First-principles data

- amorphous HfO2 with 6.7 F per nm², surface O atom (bonded to 3 Hf, and to C of the adsorbate; 3.0 Å below the adsorbate-free surface's top heavy atom) beside intact adsorbed hexafluoroacetylacetone (enol), coverage 0.84 per nm²: r²SCAN+rVV10 (remark: one small patch, and a learned potential made the glass; the surface is metastable, as it has a lower form; a bond of the surface opens) shortest bond length O-Hf 2.18 Å, longest bond length O-Hf 2.75 Å, bond length O-C (to the adsorbate) 1.45 Å